zinc-blende ZnSe, Al-on-Zn substitution, defect charge +1, conc. 1E20 cm-3, temp. 300 K, relaxation-time approx., w/o free-carrier scattering
functional: HSE06 (partly with r2SCAN force constants) + T-matrix and Boltzmann transport
remark: the same calculation in r2SCAN missed its lab check on dopants that give free carriers; the defect's scattering is probably a little low
vibrational frequency below which modes carry 50% of the phonon heat flux: 1.3 THz
phonon mean free path at 50% cumulative thermal conductivity: 110 nm

bixbyite indium sesquioxide, Au-on-In substitution, 1×10²⁰ cm⁻³ of neutral defects at In(S$_{6}$) sites, BTE-RTA at 300 K
functional: r2SCAN + T-matrix and Boltzmann transport
remark: this method missed its lab check
vibrational frequency below which modes carry 50% of the phonon heat flux: 1.4 THz
phonon mean free path at 50% cumulative thermal conductivity: 120 nm

wurtzite ZnO (space group P63mc), Ru on Zn's site, charge +2, no free-carrier scattering, 1e20 defects/cm³, 300 K, relaxation-time approximation
functional: r2SCAN + T-matrix and Boltzmann transport
remark: this method missed its lab check on dopants that give free carriers; the defect's scattering is probably a little low
vibrational frequency below which modes carry 50% of the phonon heat flux: 2.3 THz
phonon mean free path at 50% cumulative thermal conductivity: 55 nm

α-gallia, Cu-on-Ga substitution, defect conc. 1E20/cm³, zero charge, 2 unpaired e⁻, temp. 300 K, relaxation-time approx.
functional: PBEsol (partly with r2SCAN force constants) + T-matrix and Boltzmann transport
remark: the same calculation in r2SCAN missed its lab check; leaves out scattering by the defect's spin or reorientation
vibrational frequency below which modes carry 50% of the phonon heat flux: 2.5 THz
phonon mean free path at 50% cumulative thermal conductivity: 67 nm

rutile SnO2 (space group P42/mnm), C on O's site, charge -1, 1 unpaired electron, no free-carrier scattering, 1e20 defects/cm³, 300 K, relaxation-time approximation
functional: r2SCAN + T-matrix and Boltzmann transport
remark: this method missed its lab check on dopants that give free carriers; the defect's scattering is probably a little low; leaves out scattering by the defect's spin or reorientation
vibrational frequency below which modes carry 50% of the phonon heat flux: 2.9 THz
phonon mean free path at 50% cumulative thermal conductivity: 81 nm

3C-SiC (space group F-43m), W on Si's site, neutral, 2 unpaired electrons, 1e20 defects/cm³, 300 K, relaxation-time approximation
functional: r2SCAN + T-matrix and Boltzmann transport
remark: this method missed its lab check; leaves out scattering by the defect's spin or reorientation
vibrational frequency below which modes carry 50% of the phonon heat flux: 6.2 THz
phonon mean free path at 50% cumulative thermal conductivity: 110 nm

rhombohedral indium gallium zinc oxide (ZnInGaO$_{4}$) (space group R3m, no. 160), Pb-on-Ga substitution, ordered model, q = +1, n$_{def}$ = 1×10²⁰ cm⁻³, T = 300 K, BTE-RTA without phonon-carrier scattering
functional: PBEsol (partly with r2SCAN force constants) + T-matrix and Boltzmann transport
remark: the same calculation in r2SCAN missed its lab check on dopants that give free carriers; the defect's scattering is probably a little low; the real, disordered material conducts heat much less well
vibrational frequency below which modes carry 50% of the phonon heat flux: 1.3 THz
phonon mean free path at 50% cumulative thermal conductivity: 200 nm

cubic aluminum antimonide (AlSb) (space group F$\bar{4}$3m, no. 216), O interstitial, 1e20 neutral defects per cm³ at 300 K, in the relaxation time approximation
functional: PBEsol (partly with r2SCAN force constants) + T-matrix and Boltzmann transport
remark: the same calculation in r2SCAN missed its lab check; from a small supercell, whose images affect the defect strongly; rough, as an atom is too loosely held to be harmonic
vibrational frequency below which modes carry 50% of the phonon heat flux: 1.1 THz
phonon mean free path at 50% cumulative thermal conductivity: 340 nm

cubic indium(III) phosphide (space group F$\bar{4}$3m, no. 216), Ba-on-In substitution, defect charge -1, conc. 1E20 cm-3, temp. 300 K, relaxation-time approx., w/o free-carrier scattering
functional: r2SCAN + T-matrix and Boltzmann transport
remark: this method missed its lab check on dopants that give free carriers; the defect's scattering is probably a little low; rough, as an atom is too loosely held to be harmonic; its structure depends on the supercell's size
vibrational frequency below which modes carry 50% of the phonon heat flux: 1.8 THz
phonon mean free path at 50% cumulative thermal conductivity: 140 nm

wurtzite aluminum nitride (space group P6$_{3}$mc, no. 186), Co-on-Al substitution, defect charge +2, conc. 1E20 cm-3, temp. 300 K, relaxation-time approx., w/o free-carrier scattering
functional: r2SCAN + T-matrix and Boltzmann transport
remark: this method missed its lab check on dopants that give free carriers; the defect's scattering is probably a little low
vibrational frequency below which modes carry 50% of the phonon heat flux: 3.3 THz
phonon mean free path at 50% cumulative thermal conductivity: 640 nm